First-principles data

amorphous InGaZnO4 with a low mass density of 5.24 g cm⁻³, Ga atom (neighbours O at 1.87, 1.90, 1.92, 1.93 and 1.98 Å; nearest metal Ga at 2.70 Å; 4.94 Å from the defect) at an O vacancy (charge +1; the missing O was bonded to 1 In, 1 Ga and 1 Zn; nearest metals In at 2.3 Å, Zn at 2.6 Å, Zn at 2.8 Å, Ga at 2.9 Å and In at 3.1 Å); LAK on r²SCAN geometries (remark: a learned potential made the glass; it may ionize in a larger cell; this form is never the stable one in HSE06); integrated s spin density within the atom's PAW sphere: 0.004 electrons; on-site p spin magnetisation within the PAW radius: 0.003 electrons; local d spin magnetization in the PAW sphere: 0.001 electrons
non-crystalline In–Ga–Zn oxide with [In]:[Ga]:[Zn] = 5:1:6, O atom (neighbours Zn at 1.95 Å (which has 4 O), Zn at 2.06 Å (4 O), In at 2.14 Å (4 O), In at 2.24 Å (6 O); 2.94 Å from the defect) at an O vacancy (charge +1; the missing O was bonded to 2 In and 1 Ga; nearest metals Ga at 1.6 Å, In at 2.0 Å, Zn at 3.2 Å, Zn at 3.3 Å and In at 3.3 Å); LAK on r²SCAN geometries (remark: a learned potential made the glass; this form is never the stable one in HSE06); integrated s spin density within the atom's PAW sphere: 0.003 electrons; on-site p spin magnetisation within the PAW radius: 0.059 electrons
amorphous gallium-zinc oxide (1:2 Ga:Zn), Zn atom (neighbours O at 1.85, 1.86 and 1.98 Å; nearest metal Zn at 2.89 Å; 4.55 Å from the defect) at an O vacancy (charge +1; the missing O was bonded to 1 Ga and 2 Zn; nearest metals Zn at 1.7 Å, Ga at 1.9 Å, Zn at 2.5 Å, Zn at 3.4 Å and Zn at 3.4 Å); r²SCAN (remark: a learned potential made the glass; this form is never the stable one in HSE06); integrated s spin density within the atom's PAW sphere: 0.002 electrons; on-site p spin magnetisation within the PAW radius: 0.002 electrons; local d spin magnetization in the PAW sphere: 0.001 electrons
amorphous gallium-zinc oxide (1:5 Ga:Zn), Ga atom (neighbours O at 1.80, 1.84, 1.89 and 1.89 Å; nearest metal Zn at 2.65 Å; 3.98 Å from the defect) at an O vacancy holding one H (charge 0; as H on metal; the missing O was bonded to 4 Zn; nearest metals Zn at 1.8 Å, Zn at 1.8 Å, Zn at 2.2 Å, Zn at 2.7 Å and Zn at 3.3 Å); LAK on r²SCAN geometries (remark: a learned potential made the glass; it may ionize in a larger cell; this form is never the stable one in HSE06); integrated s spin density within the atom's PAW sphere: 0.005 electrons; on-site p spin magnetisation within the PAW radius: 0.004 electrons; local d spin magnetization in the PAW sphere: 0.000 electrons